DFT results

K2Sr3Br8 (space group C2) by DFT-r2SCAN -> shear modulus 8 GPa, tensile modulus 20 GPa
monoclinic intermetallic CaPb2 (space group C2/m, #12) by r²SCAN+rVV10 -> shear modulus 16 GPa, tensile modulus 43 GPa